Calculated properties

Al₆AsP₂Sb₃ (space group P3m1) was studied in DFT-PBEsol, where its second-order elastic constant C33 equals 134.3 GPa, its second-order elastic constant C44 equals 26.34 GPa, its Voigt-Reuss-Hill Poisson ratio ν_VRH equals 0.279, its empirically estimated Vickers hardness equals 5.020 GPa, its longitudinal sound speed in the polycrystalline material equals 5.432 km s⁻¹ and its transverse elastic wave velocity in the polycrystal equals 3.007 km s⁻¹.